[r²SCAN] Co2Zn (C2/m): net magnetic moment = 1.1 μB per atom
[r²SCAN+rVV10] tantalum(IV) selenide (P-1): net magnetic moment = 0.0 μB per atom
[r²SCAN] VRu3Si2 (P4/mmm): net magnetic moment = 0.2 μB per atom
[r²SCAN+rVV10] CeHBr2 (P63/mmc): net magnetic moment = 0.0 μB per atom